Simulation summary

Y4Se3O4 (Amm2, no. 38)
functional: HSE06
remark: doubtful: the k-mesh, or the interpolation on it, may be too coarse
calculated electronic band gap: 1.82 eV

MgHg5S2Te4 (P3m1), at 6 GPa
functional: LDA
calculated electronic band gap: 0.00 eV

ZnS (P3m1, no. 156), (11-20) biaxial strain, ε = +2%
functional: HSEsol
calculated electronic band gap: 3.02 eV
measured: unstrained ZnS (phase not stated): band gap = 3.7 eV (298 K)

In2AlP2As (I-4m2), -1.6% biaxial strain in the (001) plane
functional: MN15-L
calculated electronic band gap: 1.53 eV

CdHgZn4Se6 (P3m1, no. 156)
functional: DSH+SOC
calculated electronic band gap: 1.42 eV

ordered Ga0.75Al0.25Sb0.25As0.75 (Amm2, no. 38)
functional: HSE06
calculated electronic band gap: 0.67 eV

InGa5P6 (R3, no. 146)
functional: MN12-SX
calculated electronic band gap: 1.95 eV

Ba2Ca2BiTe2Br (I4/mmm, no. 139)
functional: evGW0@PBEsol
calculated electronic band gap: 1.41 eV